First-principles data

[PBEsol+D3(BJ)] wurtzite InAs (P6₃mc): elastic constant C44 = 21.06 GPa, Poisson's ratio (Hill average) = 0.313, Vickers hardness (empirical estimate) = 3.844 GPa, longitudinal speed of sound in a polycrystal = 4.066 km/s, transverse speed of sound in a polycrystal = 2.121 km/s, elastic Debye temperature = 233.1 K [experiment: InAs (F-43m): Poisson's ratio 0.3, longitudinal speed of sound 4.28 km/s, transverse speed of sound 2.35 km/s, Debye temperature 248 K; InAs (sphalerite, F-43m): Vickers hardness 3.3 GPa]
[DFT (PBEsol)] ordered Ge₀.₅SiSn₀.₅C (P3m1), (0001) in-plane biaxial strain of +2.25%: lattice constant a = 3.571 Å, lattice constant c = 17.46 Å, density = 4.677 g/cm³, mean distance to the nearest neighbour = 2.105 Å, shortest distance from C to its first shell of neighbours = 1.892 Å, longest distance from C to its first shell of neighbours = 2.206 Å
[PET-OMat-S (machine-learned potential)] Pd4FePt3 (I4/mmm): volume = 15.1 Å³ per atom
[GFN1-xTB (tight binding)] ordered Sn₀.₁₂₅Si₀.₃₇₅Ge₀.₅ (Pmm2), (001) in-plane biaxial strain of -1.5%: volume = 23.8 Å³ per atom